Calculated properties

| formula | case | functional | remark | CBM of PtS$_{2}$ relative to the CBM of the polar layer [eV] | conduction band edge E$_{c}$ of PtS$_{2}$ with respect to the vacuum level beneath the polar layer [eV] |
|---|---|---|---|---|---|
| single PtS$_{2}$ sheet on a polar monolayer Al$_{2}$Te$_{3}$ substrate of the α-In$_{2}$Se$_{3}$ structure type | (2×2)/(√3×√3)R30° supercell, polar layer strained to match, polarization pointing toward PtS$_{2}$ on its tetrahedral side | optB86b-vdW | not checked against measurements; rough, as the gap is nearly or fully closed | -0.951 | -5.661 |